Calculated properties

LaIrH<sub>6</sub> (R-3m), biaxially strained by -2.4% in the (11-20) plane | r2SCAN+D3(BJ) | static dielectric constant 23
LiCu<sub>2</sub>Ge (Fm-3m) | LDA | density of states within about 0.2 eV of the Fermi level 0.221 states/eV per atom | mean Fermi velocity 11.11 10⁵ m/s | shear modulus (Hill average) 49.16 GPa | Young's modulus (Hill average) 129.8 GPa | elastic constant C11 142.0 GPa | elastic constant C12 109.2 GPa
Rb<sub>3</sub>AlGa<sub>2</sub>Bi<sub>3</sub>H<sub>3</sub> (R3) | r2SCAN+D3(BJ) (remark: doubtful: it includes the strain energy of another functional's geometry) | energy of mixing from RbGaBiH and RbAlBiH in the P3m1 structure 1.895 meV/atom
AgCNTe (Pnnm) | PBEsol | calculated smallest direct gap 1.658 eV
BaYF<sub>5</sub> (P4/mmm) | evGW0@r2SCAN | calculated band gap 10.6 eV
Ti<sub>2</sub>Rh (I4/mmm), uniaxial [001] strain of -1% | revTPSS | density of states within about 0.2 eV of the Fermi level 0.467 states/eV per atom | mean Fermi velocity 4.087 10⁵ m/s | energy relative to the unstrained cell 1.280 meV/atom | uniaxial stress, positive in tension -1.889 GPa
HfScCoNi (Amm2) | HSE06 | bulk modulus 135 GPa
Be<sub>4</sub>Se<sub>3</sub>O (P-43m), uniaxial [110] strain of +1% | SOGGA11-X | calculated band gap 4.4 eV
Hg3NI3 (Pm) | HISS+SOC | volume 31 Å³ per atom
ZrSi (Cmcm) | r2SCAN | electron-phonon coupling constant λ 0.180 | electrons' mean free path at 300 K 14.41 nm
KBa<sub>2</sub>ReO<sub>6</sub> (Fm-3m) | vdW-DF-cx (remark: doubtful) | hole mass (harmonic mean over directions) 2.352 m_e
cubic BaMoO<sub>3</sub> | WC | density of states within about 0.2 eV of the Fermi level 0.368 states/eV per atom
In<sub>2</sub>Al<sub>4</sub>P<sub>3</sub>As<sub>3</sub> (P3m1) | HSE06 | calculated smallest direct gap 2.283 eV
TaPt<sub>2</sub>Cu (Pmmm) | LDA | density of states within about 0.2 eV of the Fermi level 0.470 states/eV per atom | mean Fermi velocity 5.866 10⁵ m/s
SrCaRh<sub>4</sub>Sn<sub>4</sub> (Cmmm) | rev-vdW-DF2 | volume 23 Å³ per atom
AgAuIn<sub>2</sub> (P-3m1) | HSE06 | density of states within about 0.2 eV of the Fermi level 0.369 states/eV per atom | mean Fermi velocity 11.18 10⁵ m/s | elastic constant C11 60.27 GPa | elastic constant C12 72.92 GPa | elastic constant C13 55.12 GPa | elastic constant C33 99.04 GPa